O dangling bond (single Si back-bond) near SiO2 on Si(001), model no. 2, depth 3.8 Å in a-SiO2 from interface 2, Fermi level at the Si valence-band maximum, referenced to H2 molecules by r2SCAN meta-GGA (remark: one site in one model; its depth differs with its charge; not checked against measurements) -> formation energy starting from the H-saturated site, charge state q = -1 2.43 eV
fluorine incorporated in place of oxygen in an amorphous oxide of In, Ga and Zn in the atomic ratio 5:1:3, charge +1, as a fluoride ion, with F bonded to In at 2.19 Å, In at 2.22 Å, Zn at 2.23 Å by r2SCAN meta-GGA (remark: a learned potential made the glass) -> highest harmonic LVM wavenumber of the defect in a rigid host 361 cm^-1, Bader charge q_Bader of that F -0.79 e
gas-phase reaction GeCl3(OtBu) → GeCl3(OH) + Me2C=CH2 by CCSD(T)//PBE0-D3(BJ) (remark: not checked against measurements) -> enthalpy change of the reaction at 298 K 64.5 kJ/mol
low-density amorphous structure of InGaZnO4 at 5.53 grams per cubic centimetre, Zn atom (bonded to 4 O; 2.50 Å from the defect) at interstitial H (charge -1; as a hydroxyl; nearest metals Zn at 2.4 Å, Zn at 2.5 Å, Zn at 2.6 Å, In at 3.3 Å and Ga at 3.4 Å) by r2SCAN meta-GGA (remark: not checked against measurements; a learned potential made the glass; it may ionize in a larger cell; metals trap two of the electrons, and in HSE06 such forms are almost never as stable as charge +1; includes a lasting rearrangement of the glass; without the cell's charged background, about 0.2 eV higher per unit of positive charge; with the core hole its sign may differ) -> initial-state Zn 1s binding energy relative to the average for zinc in the defect-free film -0.23 eV, initial-state chemical shift of the Zn 1s XPS binding energy from the same atom's defect-free value -0.30 eV